Computed values

Fe55Si45 glass was studied in DFT-r2SCAN (remark: a learned potential made the glass; some cells are partly ordered), where its harmonic phonon specific heat at 100 K equals 0.248 J/g·K, its harmonic phonon specific heat at 150 K equals 0.366 J/g·K, its harmonic phonon specific heat at 200 K equals 0.436 J/g·K, its harmonic phonon specific heat at 250 K equals 0.478 J/g·K, its harmonic phonon specific heat at 300 K equals 0.504 J/g·K and its harmonic phonon specific heat at 400 K equals 0.533 J/g·K.
Ge45As6Se49 glass was studied in r2SCAN+rVV10 (remark: a learned potential made the glass), where its harmonic phonon specific heat at 100 K equals 0.226 J/g·K, its harmonic phonon specific heat at 150 K equals 0.271 J/g·K, its harmonic phonon specific heat at 200 K equals 0.293 J/g·K, its harmonic phonon specific heat at 250 K equals 0.305 J/g·K, its harmonic phonon specific heat at 300 K equals 0.312 J/g·K and its harmonic phonon specific heat at 400 K equals 0.319 J/g·K.
Within r2SCAN with HSE06's shift, (SiO2)0.895(Al2O3)0.105 glass (remark: a learned potential made the glass) is found to have a calculated E_Tauc of 7.013 eV and a n at 633 nm of 1.484.
Ge12As7S81 glass was studied in r2SCAN+rVV10 (remark: a learned potential made the glass; this method failed its lab check; its conductivities tend to be low), where its thermal conductivity at 600 K from Allen-Feldman theory equals 0.171 W m-1 K-1.
Ta incorporated on the Al site (Ta_Al) in Al50N50 glass (at.%) (site-averaged, EF at the VBM, referenced to bcc Ta and fcc Al) was studied in DFT-r2SCAN (remark: the same calculation in HSE06 failed its lab check in oxides; a learned potential made the glass), where its E_f (q = +2) equals -0.58 eV, its E_f (q = +1) equals 0.94 eV, its E_f (q = 0) equals 2.89 eV and its E_f (q = -1) equals 5.52 eV.
Within r2SCAN+rVV10, (Ta2O5)0.449(La2O3)0.246(PbO)0.305 glass (remark: a learned potential made the glass) is found to have a density of 7.556 g cm⁻³, a Young's modulus E of 72.411 GPa, an avg. CN of cations of 6.137, a mean bond length of 2.238 Å and a formation energy relative to the pure elements of -3.093 eV/atom.
Ta incorporated on the Zr site (Ta_Zr) in Zr18.18Al18.18O63.64 glass (at.%) (site-averaged, EF at the VBM, relative to bcc Ta and ω-Zr) was studied in DFT-r2SCAN (remark: the same calculation in HSE06 failed its lab check; a learned potential made the glass), where its E_f (q = +1) equals -0.44 eV, its E_f (q = 0) equals 3.10 eV and its E_f (q = -1) equals 7.08 eV.
Within r2SCAN+rVV10, As36Se64 glass (remark: a learned potential made the glass) is found to have a harmonic phonon specific heat at 100 K of 0.226 J/g·K, a harmonic phonon specific heat at 150 K of 0.268 J/g·K, a harmonic phonon specific heat at 200 K of 0.289 J/g·K, a harmonic phonon specific heat at 250 K of 0.300 J/g·K, a harmonic phonon specific heat at 300 K of 0.306 J/g·K and a harmonic phonon specific heat at 400 K of 0.313 J/g·K.
Within r2SCAN+rVV10, Ge15Sb34Se51 glass (remark: a learned potential made the glass) is found to have a density of 5.11 g cm⁻³.
Within DFT-HSE06, Fe incorporated on the Ta site (Fe_Ta) in Ta28.57O71.43 glass (at.%) (site-averaged) (remark: this method missed its lab check; a learned potential made the glass; only 3 of 6 sites gave a value) is found to have a vertical trap level above the valence band edge for q = -1 → 0 of 0.34 eV and an energy separation from the vertical -1 → 0 level up to the conduction band edge of 4.59 eV.
Within DFT-r2SCAN, non-crystalline Ni69La25P6 (remark: a learned potential made the glass) is found to have a ρKG(300 K) of 237 micro-ohm cm.
(HfO2)0.32(TeO2)0.68 glass was studied in r2SCAN+rVV10 (remark: a learned potential made the glass), where its density equals 6.28 g cm⁻³.
Within DFT-r2SCAN, amorphous Ge73Ga18Ta9 oxide (remark: a learned potential made the glass) is found to have a zero-frequency dielectric constant of 7.239.
Within DFT-r2SCAN, non-crystalline Fe68Co11B21 (remark: a learned potential made the glass) is found to have a density of 7.441 g cm⁻³, an average coordination number of 12.14, a mean bond length of 2.460 Å and a formation energy relative to the pure elements of 0.017 eV/atom.
Within r2SCAN+rVV10, (Al2O3)0.408(MgO)0.296(TiO2)0.296 glass (remark: a learned potential made the glass; this method failed its lab check; its conductivities tend to be low) is found to have a thermal conductivity at 100 K from Allen-Feldman theory of 0.573 W m-1 K-1, a thermal conductivity at 150 K from Allen-Feldman theory of 0.881 W m-1 K-1, a thermal conductivity at 200 K from Allen-Feldman theory of 1.11 W m-1 K-1, a thermal conductivity at 250 K from Allen-Feldman theory of 1.27 W m-1 K-1, a thermal conductivity at 400 K from Allen-Feldman theory of 1.54 W m-1 K-1 and a thermal conductivity at 500 K from Allen-Feldman theory of 1.63 W m-1 K-1.
Within DFT-r2SCAN, amorphous Sn50Ga29In21 oxide (remark: a learned potential made the glass) is found to have a zero-frequency dielectric constant of 13.818.
Within DFT-r2SCAN, non-crystalline Ca54Zr7Si15B24 (remark: a learned potential made the glass; this method failed its lab check) is found to have a κe + κph at 300 K of 2.60 W m-1 K-1, an electron thermal conductivity at 300 K of 2.19 W m-1 K-1 and a phonon thermal conductivity at 300 K of 0.41 W m-1 K-1.
Within r2SCAN+rVV10, (Bi2O3)0.542(Nb2O5)0.327(TiO2)0.131 glass (remark: a learned potential made the glass; this method failed its lab check; its conductivities tend to be low) is found to have a thermal conductivity at 600 K from Allen-Feldman theory of 0.698 W m-1 K-1.
Al0.39B0.32Si0.29O0.674N0.647 glass was studied in r2SCAN+rVV10 (remark: a learned potential made the glass), where its harmonic phonon specific heat at 500 K equals 1.06 J/g·K and its harmonic phonon specific heat at 600 K equals 1.13 J/g·K.
Within DFT-r2SCAN, non-crystalline W57Mo12B31 (remark: a learned potential made the glass; this method failed its lab check) is found to have a κ_total(100 K) of 1.98 W m-1 K-1, a κ_total(150 K) of 2.82 W m-1 K-1, a κ_total(200 K) of 3.62 W m-1 K-1, a κ_total(250 K) of 4.42 W m-1 K-1, a κ_total(400 K) of 6.83 W m-1 K-1 and a κ_total(500 K) of 8.47 W m-1 K-1.
Within r2SCAN+rVV10, Si0.61Al0.39O1.381N0.283 glass (remark: a learned potential made the glass; this method failed its lab check; its conductivities tend to be low) is found to have a thermal conductivity at 600 K from Allen-Feldman theory of 1.29 W m-1 K-1.
Within r2SCAN+rVV10, Ge24Te27Se29S20 glass (remark: a learned potential made the glass) is found to have a density of 4.269 g cm⁻³, a Young's modulus E of 17.330 GPa, an average coordination number of 2.500, a mean bond length of 2.425 Å and a formation energy relative to the pure elements of -0.131 eV/atom.
Within r2SCAN+rVV10, amorphous Ge32Si26Ti22Ta20 oxide (remark: a learned potential made the glass; this method failed its lab check; its conductivities tend to be low) is found to have a thermal conductivity at 600 K from Allen-Feldman theory of 0.794 W m-1 K-1.
Within r2SCAN+rVV10, Hf0.53La0.38Zr0.09O0.982N0.552 glass (remark: a learned potential made the glass) is found to have an average Born effective charge of Hf of 4.54 e, an average Born effective charge of La of 4.23 e, an average Born effective charge of N of -3.27 e, an average Born effective charge of O of -2.71 e and an average Born effective charge of Zr of 4.75 e.